Calculated properties

When Mg_{Hf}-Ti_{Hf} in monoclinic hafnium oxide is calculated with r2SCAN (remark: Mg_Hf–Ti_Hf(-4) may not be converged), the association energy ((Mg_{Hf}-Ti_{Hf})′′′′ formed from Mg_{Hf}′′ + Ti_{Hf}′′, isolated defects minus complex) is -0.68 eV.

When Al on Si's site next to Mg on Si's site in α-quartz SiO2 (P3221) is calculated with HSE06 (remark: the host may rearrange around Mg_Si(0)), the association energy ((Al_{Si}-Mg_{Si})′ formed from Al_{Si}′ + Mg_{Si}×, isolated defects minus complex) is 0.93 eV.